compound & symmetry & measured & method & heat of formation [eV/atom] \\
\hline
Ti$_{5}$Si$_{3}$ & P6$_{3}$/mcm & formation enthalpy -139 kcal/mol (298 K) & r²SCAN & -0.80 \\
BaAuGa & Pnma & - & r²SCAN & -0.64 \\
KPrO$_{2}$ & R-3m & - & r²SCAN & -2.81 \\
Dy$_{2}$Ni$_{2}$Al & Immm & - & r²SCAN & -0.55 \\